DFT results

compound	symmetry	case	method	remark	result
KCrH₃	No. 221	-	PBE	-	maximum local spin moment 3.405 Bohr magnetons
Sr₂TiMnO₆	No. 123	at 4 GPa	PBE+U	not the ground state	maximum local spin moment 2.957 Bohr magnetons
defect chalcopyrite MnGa₂S₄	-	ferromagnetic	PBEsol	-	maximum local spin moment 4.044 Bohr magnetons
NaFeF₄	No. 14	-	r2SCAN	-	maximum local spin moment 4.250 Bohr magnetons
kieserite-type H₂CoSeO₅	-	under biaxial strain of -3% in the (001) plane	PBE	-	maximum local spin moment 2.593 Bohr magnetons; strain energy 8.527 meV/atom; mean in-plane stress σ_∥ (positive = tensile) -3.914 GPa
MgFeO₃	No. 148	-	HSE06	-	maximum local spin moment 2.019 Bohr magnetons
ScFe2VO6	Cmc21	-	PBE+U	-	maximum local spin moment 3.730 Bohr magnetons
AgFeSi₂O₆	No. 15	-	PBE+U	-	maximum local spin moment 4.340 Bohr magnetons
Sr₆Cr₅O₁₅	No. 5	-	PBE+U	-	maximum local spin moment 2.770 Bohr magnetons
NaMn₂Ga₃O₈	No. 53	-	PBE+U	-	maximum local spin moment 3.980 Bohr magnetons
Zr2FeSe2S2	Cm	-	LDA	-	maximum local spin moment 2.408 Bohr magnetons
RbCrV₂O₇	No. 13	-	r2SCAN	-	maximum local spin moment 2.830 Bohr magnetons